We ran r2SCAN on Mn2Co2RhIrAl2 (space group P-4m2) and found that its Mn-projected spin moment magnitude from a calculation with spin-orbit coupling is 3.24 Bohr magnetons, its Co-projected spin moment magnitude from a calculation with spin-orbit coupling is 1.17 Bohr magnetons, its Rh-projected spin moment magnitude from a calculation with spin-orbit coupling is 0.24 Bohr magnetons and its total spin mag. moment incl. SO coupling is 8.48 μB per formula unit. We ran r2SCAN on La2CeNpN4 (space group P2/m) and found that its Ce-projected spin moment magnitude from a calculation with spin-orbit coupling is 0.48 Bohr magnetons and its Np-projected spin moment magnitude from a calculation with spin-orbit coupling is 2.57 Bohr magnetons. When Pt2CoZr (space group I4/mmm) is calculated with r2SCAN, the Co-projected spin moment magnitude from a calculation with spin-orbit coupling is 1.90 Bohr magnetons and the total spin mag. moment incl. SO coupling is 1.74 μB per formula unit. We ran r2SCAN on HfCrRh14 (space group P4/mmm) and found that its Cr-projected spin moment magnitude from a calculation with spin-orbit coupling is 2.85 Bohr magnetons. When ZnPt3Fe2 (space group P4/mmm) is calculated with r2SCAN, the Fe-projected spin moment magnitude from a calculation with spin-orbit coupling is 3.33 Bohr magnetons and the total spin mag. moment incl. SO coupling is 7.32 μB per formula unit. When In3WO7 (space group P1) is calculated with r2SCAN+U, the W-projected spin moment magnitude from a calculation with spin-orbit coupling is 0.37 Bohr magnetons. We ran r2SCAN on CoPaLi2H8 (space group P2/m) and found that its Pa-projected spin moment magnitude from a calculation with spin-orbit coupling is 0.85 Bohr magnetons, its Co-projected spin moment magnitude from a calculation with spin-orbit coupling is 0.54 Bohr magnetons and its total spin mag. moment incl. SO coupling is 1.88 μB per formula unit. We ran r2SCAN+rVV10 on NpRb4Se5 (space group I4) and found that its Np-projected spin moment magnitude from a calculation with spin-orbit coupling is 2.21 Bohr magnetons and its total spin mag. moment incl. SO coupling is 0.93 μB per formula unit. We ran r2SCAN on Ir2Bi5O12 (space group C2/m) and found that its Ir-projected spin moment magnitude from a calculation with spin-orbit coupling is 0.00 Bohr magnetons. When Ir5CrTi2 (space group Pbam) is calculated with r2SCAN, the Cr-projected spin moment magnitude from a calculation with spin-orbit coupling is 2.76 Bohr magnetons and the total spin mag. moment incl. SO coupling is 2.95 μB per formula unit. We ran r2SCAN+rVV10 on OsLi2CsBr8 (space group P-1) and found that its Os-projected spin moment magnitude from a calculation with spin-orbit coupling is 1.53 Bohr magnetons. When YbH2 (space group Fm-3m) is calculated with r2SCAN, the Yb-projected spin moment magnitude from a calculation with spin-orbit coupling is 0.15 Bohr magnetons. We ran r2SCAN on Co2ZrHf2 (space group P4/mbm) and found that its Co-projected spin moment magnitude from a calculation with spin-orbit coupling is 1.07 Bohr magnetons. We ran r2SCAN on Ga4Ir2CoLa (space group R-3m) and found that its Co-projected spin moment magnitude from a calculation with spin-orbit coupling is 1.13 Bohr magnetons. When HfNpAcO6 (space group P-31c) is calculated with r2SCAN+U, the Np-projected spin moment magnitude from a calculation with spin-orbit coupling is 1.71 Bohr magnetons and the total spin mag. moment incl. SO coupling is 1.89 μB per formula unit. When AuTi2Zr (space group P42/mmc) is calculated with r2SCAN, the Ti-projected spin moment magnitude from a calculation with spin-orbit coupling is 0.46 Bohr magnetons. We ran r2SCAN on Ga3IrCo2Zr3 (space group P-62m) and found that its Co-projected spin moment magnitude from a calculation with spin-orbit coupling is 1.05 Bohr magnetons. We ran r2SCAN+rVV10 on MnMgTe2 (space group P-4m2) and found that its Mn-projected spin moment magnitude from a calculation with spin-orbit coupling is 4.36 Bohr magnetons. When K2Li2PaS4 (space group C2/m) is calculated with r2SCAN, the Pa-projected spin moment magnitude from a calculation with spin-orbit coupling is 0.85 Bohr magnetons. We ran r2SCAN on NpNiLa2S5 (space group Cmc21) and found that its Ni-projected spin moment magnitude from a calculation with spin-orbit coupling is 0.72 Bohr magnetons and its Np-projected spin moment magnitude from a calculation with spin-orbit coupling is 3.30 Bohr magnetons. When NpTlNaBr6 (space group P-31c) is calculated with r2SCAN+U, the Np-projected spin moment magnitude from a calculation with spin-orbit coupling is 2.84 Bohr magnetons and the total spin mag. moment incl. SO coupling is 2.88 μB per formula unit. When MnCo2Sn3 (space group Cmmm) is calculated with r2SCAN, the Mn-projected spin moment magnitude from a calculation with spin-orbit coupling is 3.32 Bohr magnetons. When TcTlCsBr6 (space group C2) is calculated with r2SCAN+rVV10, the Tc-projected spin moment magnitude from a calculation with spin-orbit coupling is 2.13 Bohr magnetons. When CoRhZnSn (space group F-43m) is calculated with r2SCAN, the Co-projected spin moment magnitude from a calculation with spin-orbit coupling is 1.38 Bohr magnetons. When PtPd2Co4 (space group Cmmm) is calculated with r2SCAN, the Co-projected spin moment magnitude from a calculation with spin-orbit coupling is 2.07 Bohr magnetons, the Pd-projected spin moment magnitude from a calculation with spin-orbit coupling is 0.26 Bohr magnetons, the Pt-projected spin moment magnitude from a calculation with spin-orbit coupling is 0.32 Bohr magnetons and the total spin mag. moment incl. SO coupling is 8.61 μB per formula unit. When MnCoIO6 (space group P-31c) is calculated with r2SCAN+U, the Mn-projected spin moment magnitude from a calculation with spin-orbit coupling is 4.29 Bohr magnetons. We ran r2SCAN+U+rVV10 on VCdI4 (space group C2/m) and found that its V-projected spin moment magnitude from a calculation with spin-orbit coupling is 2.70 Bohr magnetons. When RbK2PuBr6 (space group P21/c) is calculated with r2SCAN+U, the Pu-projected spin moment magnitude from a calculation with spin-orbit coupling is 4.64 Bohr magnetons and the total spin mag. moment incl. SO coupling is 4.86 μB per formula unit. When V6CoSn (space group Pm-3) is calculated with r2SCAN, the Co-projected spin moment magnitude from a calculation with spin-orbit coupling is 1.34 Bohr magnetons and the total spin mag. moment incl. SO coupling is 0.00 μB per formula unit. When PaKTe2Cl (space group P21/m) is calculated with r2SCAN+rVV10, the Pa-projected spin moment magnitude from a calculation with spin-orbit coupling is 0.88 Bohr magnetons. When Yb2OS2 (space group P21/c) is calculated with r2SCAN, the Yb-projected spin moment magnitude from a calculation with spin-orbit coupling is 0.72 Bohr magnetons, the S-projected spin moment magnitude from a calculation with spin-orbit coupling is 0.12 Bohr magnetons and the total spin mag. moment incl. SO coupling is 1.80 μB per formula unit. We ran r2SCAN+U on Pu2CeO4 (space group Fd-3m) and found that its Ce-projected spin moment magnitude from a calculation with spin-orbit coupling is 1.11 Bohr magnetons, its Pu-projected spin moment magnitude from a calculation with spin-orbit coupling is 4.34 Bohr magnetons and its total spin mag. moment incl. SO coupling is 11.67 μB per formula unit.